Within hybrid DFT (HSE06), a nearest-neighbor V_Si–H_i pair in Si-I (charge 0, spin 1/2, about Cs symmetry, nucleus: Si with 4 Si at 2.36 Å, 5.9 Å from the atom with the most spin, mean of 2 alike) is found to have a site spin magnetisation (Voronoi-cell integration) of 0.016 electrons, a PAW-sphere s spin population of the atom of 0.001 electrons and a net p-electron spin within the atom's projector augmented-wave sphere of 0.006 electrons.
Interstitial O in monoclinic HfO2 [P21/c] (charge +1, spin 1/2, about C1 symmetry, nucleus: Hf with 7 O at 2.04 to 2.29 Å, 3.58 Å from the atom with the most spin) was studied in r2SCAN on HSE06 geometries, where its site spin magnetisation (Voronoi-cell integration) equals -0.003 electrons.
Within r2SCAN on HSE06 geometries, B on C's site in 4H-SiC [P63mc] (4H polytype, charge 0, spin 1/2, on the quasi-cubic site of C, about C1 symmetry, nucleus: Si with 3 C at 1.87 to 1.91 Å and 1 B at 1.97 Å, 1.97 Å from the atom with the most spin) is found to have a site spin magnetisation (Voronoi-cell integration) of 0.059 electrons.